Calculated properties

Formula & Space group & Case & Theory & Result \\
\hline
monoclinic N2 O14 S3 & Cc, no. 9 & (010) slab & r2SCAN+rVV10 & specific surface energy 0.24 J m-2 \\
hexagonal Ba1 Cd3 Pd2 & P6/mmm, no. 191 & - & r2SCAN+rVV10 & cell volume per atom 22.8 Å3/atom \\